Calculated properties

formula	case	theory	remark	result
bilayer of PtSSe (S-Pt-Se from the bottom) on PtSSe (Se-Pt-S from the bottom) with its upper layer shifted 1/6 of the cell's long diagonal from AcB BcA stacking	sites lettered from the bottom, anions in capitals, AcB CaB is at 1/3	r²SCAN+rVV10	not checked against measurements	energy relative to AcB CaB stacking 78.67 meV per unit cell; interlayer separation measured between the facing planes of atoms 3.356 Å; ΔV (top vacuum − bottom vacuum) -14.3 mV
bilayer of ZrSSe (S-Zr-Se from the bottom) on ZrSSe (Se-Zr-S from the bottom) midway between AcB CaB and AcB AbC stacking	stacking listed bottom to top, anions in uppercase	r²SCAN+rVV10	not checked against measurements	energy relative to AcB CaB stacking 12.29 meV per unit cell; interlayer separation measured between the facing planes of atoms 3.147 Å